perovskite barium zirconium sulfide (space group Pnma); DFT (LDA); electronic permittivity: 10.6